First-principles data

| formula | case | functional | remark | ¹⁷O C_Q [MHz] |
|---|---|---|---|---|
| low-density amorphous InGaZnO₄ (5.53 g/cm³) | O atom (bonded to 2 In and 1 Ga; 3.76 Å from the defect) at an O vacancy holding one H (charge -1; as H on metal; the missing O was bonded to 2 In and 1 Ga; nearest metals In at 1.9 Å, Ga at 1.9 Å, In at 2.1 Å, Zn at 3.9 Å and Zn at 3.9 Å) | HSE06 on r²SCAN geometries | such values missed their lab check; a learned potential made the glass; metals trap two of the electrons, and in HSE06 such forms are almost never as stable as charge +1 | 5.28 |